Computed values

intermetallic CaZn2 (Imma) was studied in r2SCAN+rVV10, where its formation energy equals -0.3 eV atom⁻¹. In experiments on it, the formation enthalpy is -22.5 kcal/mol (298 K). Within optB88-vdW, the potassium telluride K2Te (Fm-3m) is found to have a computed band gap of 2.1 eV. orthorhombic CsPbBr3 (Pnma) was studied in DFT-r2SCAN, where its lattice parameter a equals 8.462 angstrom, its b equals 11.821 angstrom and its unit-cell parameter c equals 8.127 angstrom. As measured, it has a = 5.874 Å (perovskite, on the paper's own axes). Within vdW-DF3-opt2, intermetallic MnPd (Pm-3m) is found to have a spin moment of manganese of 3.68 μB. In experiments on MnPd (P4/mmm), the ordered moment is 4.4 μB (for Mn, neutron diffraction).